| crystal | method | longest C-H bond length within the adsorbate [Å] | longest Ta-Cl bond length within the adsorbate [Å] |
|---|---|---|---|
| Ta(CH3)Cl2/ε-TaN(10-11) (N-terminated surface) | rev-vdW-DF2 | 1.16 | 2.50 |